First-principles data

We ran PET-MAD-S 1.6 (machine-learned potential) on Pb2Cd2SSe3 [Pm] (+2.4% shear strain between [001] and [010]) and found that its E_strain is 0.886 meV atom⁻¹ and its shear component of the stress tensor is 0.476 GPa. When InGaPAs [R3m] ((0001) plane strained biaxially by -4.5%, remaining dimensions unchanged) is calculated with DFT-r2SCAN (remark: without LO-TO splitting), the top zone-centre optical mode is 395 cm-1.